First-principles data

When Sn₂Cu₃Ni₃ (Pmm2) is calculated with GGA-PBEsol, the density of electronic states g(E) within roughly 0.2 eV on either side of the Fermi level is 0.510 states/eV per atom.